Calculated properties

crystal, space group, system, theory, remark, result
amorphous In-Ga-Zn oxide (In:Ga:Zn = 2:1:2), -, "Ga atom (bonded to 4 O; to 5 O without the defect; 2.54 Å from the defect) at an O vacancy holding one H (charge -1; as H on metal; the missing O was bonded to 2 In, 1 Ga and 1 Zn; nearest metals Zn at 1.9 Å, In at 2.0 Å, In at 2.5 Å, Ga at 2.6 Å and Zn at 3.2 Å)", LAK on r2SCAN geometries, "such values missed their lab check; a learned potential made the glass; metals trap two of the electrons, and in HSE06 such forms are almost never as stable as charge +1", ⁷¹Ga quadrupole coupling C_Q (eQV_zz/h) -22.5 MHz
amorphous Al2O3 with 7.2 OH per nm², -, "Al atom (bonded to 3 N, and to O of the surface) of intact adsorbed Al(NMe2)3, coverage 0.90 per nm²", r2SCAN on r2SCAN+rVV10 geometries, "one small patch, and a learned potential made the glass; the surface is metastable, as it has a lower form; at best metastable, as a reacted form is lower; a bond of the surface opens", "initial-state Bader charge of Al (no core hole) 2.42 e; Al Bader charge (core-hole state, incl. hole charge) 2.73 e; adsorbate Bader electron gain in the core-hole state (overstates charge transfer) 0.17"
"*SiFN(CH3)2 → *SiN(CH3)2 + *F on t-WSi2(112) (tetragonal phase, Si-terminated)", -, -, harmonic transition-state theory on rev-vdW-DF2, this method missed its lab check on barriers, log10 of the rate constant of the forward reaction in s⁻¹ at 200 °C 5.0; log10 of the rate constant of the forward reaction in s⁻¹ at 300 °C 6.5; log10 of the rate constant of the forward reaction in s⁻¹ at 400 °C 7.6; log10 of the backward rate constant in site⁻¹ s⁻¹ at 300 °C and unit coverages 4.2
reaction of HF with Si(OSiH3)2(OH)–OSiH3 (model compound for SiO2) that cleaves the Si–O linkage in aqueous solution, -, "3 extra explicit H2O, [etchant] = 1 M, associative pathway", ωB97M-V/SMD//B3LYP-D4, this method missed its lab check, "in vacuo electronic energy contribution to the free energy of activation at 25 °C 0.6 kJ mol⁻¹; ΔΔG‡_solv (continuum model, 25 °C) -10.8 kJ mol⁻¹; ZPE contribution to ΔG‡ at 25 °C 9.8 kJ mol⁻¹; thermal enthalpy component of the free energy barrier at 25 °C -3.8 kJ mol⁻¹; -TΔS term in the Gibbs free energy barrier at 25 °C 63.0 kJ mol⁻¹"
CO overlayer on Ni(111), -, A = 0.85 nm², rev-vdW-DF2, "the surface itself rearranges; a forced packing, past saturation", "work function Φ at 16.5 nm⁻² 7.01 eV; mean Bader partial charge summed over each adsorbate, at 16.5 adsorbates per square nanometer -0.24 e"
"S–Bi pair (neutral atoms, isolated)", -, "lowest-energy state found, classical scattering from the repulsive branch, as a function of c.m. collision energy", scalar-relativistic CCSD(T), "not checked against measurements; less sure, as one determinant describes the pair poorly", transport cross-section σ_tr at E = 3000 eV 0.763 Å²
acid ionization [Sb(C6H4O2)(OH)(H2O)](aq) ⇌ H⁺(aq) + [Sb(C6H4O2)(OH)2]⁻(aq), -, "ligand, in any protonation state: catecholate", LC-ωPBE-D3(BJ)/SMD//B3LYP-D4 with no outer waters and a literature proton hydration energy, the same calculation in ωB97M-V/SMD missed its lab check; the method's mean absolute error on like measurements is 4.1 log units, −log₁₀ K_a (T = 25 °C) 9.3
polar Pca2₁ orthorhombic ZrO2, -, "stress-free, single domain, axis 1 the long one and 3 along the polarization as counted from fluorite", LDA, not checked against measurements, "piezoelectric coefficient d33 -3.5 pm/V; piezoelectric coefficient d31 -0.7 pm/V; piezoelectric coefficient d32 -2.9 pm/V; piezoelectric coefficient d15 -2.0 pm/V; piezoelectric coefficient d24 8.9 pm/V; clamped-film piezoelectric coefficient d33,f along c -4.76 pm/V"
a-InGaZnO4 (cooling rate 270 K/ps), -, "O vacancy (charge +1; the missing O was bonded to 1 In, 1 Ga and 2 Zn; nearest metals Ga at 1.7 Å, In at 2.4 Å, Zn at 2.4 Å, Zn at 2.9 Å and Zn at 3.4 Å)", r²SCAN, not checked against measurements; a learned potential made the glass; the structure isn't a minimum in HSE06; this form is never the stable one in HSE06, "square root of the second central moment of the full EPR spectrum due to In, Ga and H hyperfine interactions 67.5 mT; standard deviation σ of the entire In, Ga and H hyperfine pattern in ESR after removing the nucleus with the largest contribution 33.9 mT; normalized participation ratio of the spin density (~170-atom cell) 0.048"
Ge(110) with a single hydrogen atom chemisorbed on each first-layer germanium atom, -, "etch step (*Ge)(*GeH)2GeH + HBr(g) → (*Ge)(*GeH)2GeBr + H2(g) (HBr replacing H), in-plane cell area of 1.36 nm²", r2SCAN+rVV10, "its k-points omit Γ, so the gap may be too wide", "lowest unoccupied eigenvalue of the reacted slab, referenced to the vacuum level, with no gas-phase products present -3.10 eV"
gas-phase reaction Mo(N(CH3)2)4 + SiH3OH → Mo(N(CH3)2)3(OSiH3) + HN(CH3)2, -, "second reactant: a molecular model of a lone silanol, in its smallest model; surface modeled: silica", ωB97M-V//ωB97X-D3(BJ), -, Eckart tunneling coefficient of the highest-lying transition state at 100 °C 1; Eckart tunneling coefficient of the highest-lying transition state at 200 °C 1; Eckart tunneling coefficient of the highest-lying transition state at 300 °C 1; Eckart tunneling coefficient of the highest-lying transition state at 400 °C 1
gaseous NiH(dmap), -, name: (1-dimethylamino-2-propoxo)hydridonickel, r2SCAN-D4//ωB97X-D3(BJ), "the singlet is spin-contaminated, so the true gap may differ much", "singlet–triplet splitting ΔE_ST (singlet minus triplet, no ZPE) 0.37 eV"
a (001) superlattice of anatase TiO2 and SnO2, -, "2 and 2 cation planes in turn, stress-free, space group Pmma, the ideal anatase cell's axes a ≤ b", r2SCAN+rVV10, this method missed its lab check, frequency of the a-polarised soft phonon 115 cm^-1; polar soft-mode frequency ω_SM along b 42 cm^-1; frequency of the c-polarised soft phonon 404 cm^-1; relative contribution of the soft mode to the lattice dielectric constant along a 0.70; proportion of the ionic dielectric response along b arising from the soft phonon 0.46; soft-mode dielectric strength normalised to the sum over all polar phonons (E ∥ c) 0.92
amorphous Ta2O5 with 4.7 OH per nm², -, "reaction O-[C3H9Si]* + HfCl4 → O-HfCl3* + [C3H9Si]Cl at a full inhibitor layer of (dimethylamino)trimethylsilane (bound by SiMe3(NMe2) + H* → SiC3H9* + C2H7N; 3.9 per nm²), 1.27 nm² cell", HSE06-D3(BJ)//r2SCAN+rVV10, not checked against measurements; one patch of a glass that a learned potential made; the slab has a lower form, "energy of the adsorbed products relative to the separated reactants 0.57 eV; reaction energy including product desorption, relative to the separated reactants -0.01 eV"
bare Mo(110), -, "reaction [C4H7O]* + Mo(CO)6 → [C4H7O]Mo(CO)5* + CO at a full inhibitor layer of butanal (bound by butanal → C4H7O* + ½ H2; 5.9 per nm²), less one molecule per cell,, 1.54 nm² cell", rev-vdW-DF2//r2SCAN+rVV10, not checked against measurements; a higher saddle may lie on the way; an unconfirmed saddle, TS energy relative to separated reactants 2.41 eV; activation energy from the adsorbed state 2.73 eV
gas-phase EI fragmentation TeO(OH)2 + e⁻ → [Te(OH)2]⁺ + O + 2e⁻, -, -, B2GP-PLYP-D3(BJ)//ωB97X-D3(BJ), not checked against measurements, thermochemical threshold at 0 K 12.42 eV
m-hafnium(IV) oxide, -, "C-Li pair (C_O–Li_i), ground-state configuration in each charge state", DD-r2SCAN, not checked against measurements, "minimum principal component of the elastic dipole tensor, charge state -1, Fermi level at the valence band maximum (positive for expansion) 6.5 eV; middle eigenvalue of the elastic dipole tensor, charge state -1, E_F at the valence band maximum (positive for lattice expansion) 7.3 eV; maximum principal elastic dipole, charge -1, E_F − E_VBM = 0 (positive for expansion) 20.9 eV"
an adlayer of OH on Si-terminated ZrSi2(021) (axes c < a < b), -, 0.92 nm² cell, RPBE//rev-vdW-DF2, not checked against measurements; the surface itself rearranges, "average formation energy per adsorbed species at 8.7 per square nanometre, relative to H2O and H2 in the gas phase -0.77 eV"
a-In-Zn-O (cation ratio In:Zn = 1:1), -, "O atom (neighbours In at 2.07 Å (which has 5 O), Zn at 2.12 Å (4 O), In at 2.21 Å (6 O), In at 2.55 Å (5 O); 2.93 Å from the defect) at an O vacancy (charge +2; the missing O was bonded to 3 In; nearest metals In at 1.9 Å, In at 2.1 Å, In at 2.6 Å, Zn at 2.9 Å and Zn at 3.3 Å)", LAK on r2SCAN geometries, such values missed their lab check; a learned potential made the glass, C_Q(¹⁷O) -2.43 MHz; electric field gradient asymmetry parameter 0.62
"bare NiSi (010) substrate (Pnma axes, b < a, c)", -, "W atom (bonded to 6 F, and to Si of the surface) of intact adsorbed WF6, adsorption density 0.89 nm⁻²", r2SCAN ΔSCF on r2SCAN+rVV10 geometries, "not checked against measurements; the thin slab distorts; the surface is metastable, as it has a lower form; partly dissociated, with a bond stretched by over 18%; at best metastable, as a reacted form is lower; less sure for a transition metal in a compound", "ΔBE(W 4f7/2) vs. W bonded to 6 F in gas-phase WF6, after adding the work function Φ of the adsorbate-free surface -7.17 eV; tungsten 4f7/2 chemical shift (initial-state part, relative to tungsten bonded to 6 F in WF6 vapour, after adding the work function of the surface without adsorbates) -2.45 eV; core-hole screening part of ΔE_B(W 4f7/2) relative to W coordinated by 6 F in WF6(g), with the adsorbate-free work function Φ added -4.72 eV"
a free-standing (11-20) film of 10 cation layers cut from wurtzite (P63mc) GaN, -, with 3 HF taken up on each face per 29 Å² cell, r2SCAN+rVV10, not checked against measurements; some molecules are loosely bound and turn easily; sensitive to the arrangement of H, vacuum-level difference ΔE_vac between the two sides (absolute value) 1.27 eV; IP − IP_bare (each from the bulk valence band edge and averaged over both faces) 1.05 eV
dissociative electron attachment to gas-phase GeCl2Br2 yielding GeClBr2⁻ + Cl, -, -, r2SCAN-D4//ωB97X-D3(BJ), not checked against measurements, thermochemical threshold at 0 K -0.13 eV
rutile TiO2, -, "(001) film strained 50% of the way to the lattice of RhO2, space group P42/mnm, the ideal rutile cell's axes a ≤ b, single domain at 0 K and fixed strain", LDA, the same calculation in r2SCAN+rVV10 missed its lab check; undoped rutile TiO2 comes out much too soft, relative permittivity normal to the film between −1 and +1 MV/cm 219; field-induced polarization perpendicular to the film at 1 MV/cm 19.27 μC cm⁻²; energy density ∫E dP on charging to 1 MV/cm along the surface normal 9.10 J/cm³
RuF(CO)2 + CO dissociation channel of the isolated RuF(CO)3 molecule, -, -, ωB97M-V//ωB97X-D3(BJ), not checked against measurements, energy required to break the bond at T = 0 K 1.05 eV
bixbyite diindium trioxide, #206, "Sn-vacancy pair (Sn_In–V_In), charge -2, on the In site with 6 O at 2.18 Å and the In site with 6 O at 2.13 to 2.23 Å, atom: Sn with 6 O at 2.01 to 2.20 Å, part of the defect", PBEsol ΔSCF on r2SCAN geometries, "such values missed their lab check, which had only other elements", Sn 3d core-level binding energy shift relative to substitutional Sn on the In site in charge state +1 -1.11 eV
amorphous In-Zn oxide (In:Zn = 2:1), -, "In atom (bonded to 5 O; 3.16 Å from the defect) at an O vacancy holding one H (charge -1; as H on metal; the missing O was bonded to 3 In and 1 Zn; nearest metals In at 1.8 Å, In at 2.0 Å, Zn at 2.1 Å, In at 3.2 Å and In at 3.4 Å)", r²SCAN, "not checked against measurements; a learned potential made the glass; it may ionize in a larger cell; metals trap two of the electrons, and in HSE06 such forms are almost never as stable as charge +1; includes a lasting rearrangement of the glass; without the cell's charged background, about 0.2 eV higher per unit of positive charge; with the core hole its sign may differ", initial-state ΔBE(In 1s) vs. the In mean in the defect-free film -0.08 eV; initial-state In 1s core-level shift (CLS) from the same atom's binding energy in the pristine structure 0.04 eV
Pt3Ta, #59, "DFT-r2SCAN optimised structure, a_0 < c_0 < b_0", r2SCAN + Boltzmann transport with a constant mean free path, this method missed its lab check; so anisotropic that a polycrystal's value can lie far from the mean, apparent charge-carrier density from the modulus of the mean Hall constant at 295 K 3.10 ×10²² cm⁻³; ratio of Hall mobility to mean free path (in nm) at 295 K 1.27 cm2/V·s
Ti(NMe2)4 adsorbed on β-Si3N4(0001) with 6.0 NH2 and 6.0 NH per nm², -, associative (non-dissociative) adsorption at 0.67 nm⁻², r2SCAN+rVV10, -, "length of the shortest N-H···N H-bond, measured from the surface H atom to the acceptor 2.29 Å; largest Δd(Ti-N) on adsorption 0.018 Å"
AlCu2Ti, #225, -, r²SCAN, not checked against measurements, "square of the Drude plasma energy, (ħω_p)² 23.6 eV²"
the gas-phase dissociation SnMe2I2⁻ → SnMe2I⁻ + I, -, -, ωB97M-V//ωB97X-D3(BJ), not checked against measurements, dissociation energy D_0 1.84 eV
C11b MoSi2 (-9 3 4)/(-5 -1 20) 60° asymmetric grain boundary, -, -, PBEsol + Landauer transport, "the same calculation in r2SCAN missed its lab check on pure metals' clean boundaries; a lower structure may exist; sensitive to the cell, as the crystal has few channels; a form of nearly equal energy has another resistance", ASR (area-specific resistance) 18.5 fΩ m²; average reflection probability R for electrons incident from the (-9 3 4) grain 69.6 %; average reflection probability R for electrons incident from the (-5 -1 20) grain 75.0 %; ballistic Landauer conductance per unit area 0.03920 ×10¹⁵ S/m²
a-InGaZnO (In:Ga:Zn = 2:1:1), -, "Ga atom (bonded to 4 O; 3.94 Å from the defect) at an O vacancy holding one H (charge -1; as H on metal; the missing O was bonded to 3 In and 1 Ga; nearest metals In at 1.8 Å, In at 2.4 Å, Ga at 2.6 Å, In at 3.5 Å and In at 3.6 Å)", LAK on r2SCAN geometries, "such values missed their lab check; a learned potential made the glass; it may ionize in a larger cell; metals trap two of the electrons, and in HSE06 such forms are almost never as stable as charge +1; includes a lasting rearrangement of the glass", ⁷¹Ga quadrupole coupling C_Q (eQV_zz/h) -7.3 MHz